{"formula": "InPd4Sb3", "sg": "Imm2", "case": "(010) surface, 16.8 Å film", "xc": "r²SCAN+SOC", "remark": "doubtful: it includes the strain energy of another functional's geometry", "surface energy γ [J m⁻²]": 1.07}
{"formula": "Li3ZnSc8Ni4", "sg": "I4/mmm", "xc": "GAM", "electronic density of states near the Fermi level (within about 0.4 eV) [states/eV per atom]": 0.969, "energy relative to the composition-weighted average of LiSc2Ni and ZnSc2Ni in their P4/mmm forms [meV/atom]": 3.018}